Compound, Symmetry, System, Theory, Electronic density of states near the Fermi level (within about 0.2 eV) [states/eV per atom], Electron spin polarization in an energy window around EF [%], Maximum spin magnetic moment on a single atom [μB]
tetragonal HfFeGe, "I4/mmm, no. 139", "(001) surface plane, 13.1 Å thick film", r2SCAN, 0.622, -23.93, 2.656